According to r2SCAN+U, Cl4 Mn1 Ni1 [P2$_1$2$_1$2] has a computed band gap of 2.4 eV.

At the r2SCAN+U level, Mn7O8(AsO4) [F-43m] shows a computed band gap of 0.0 eV.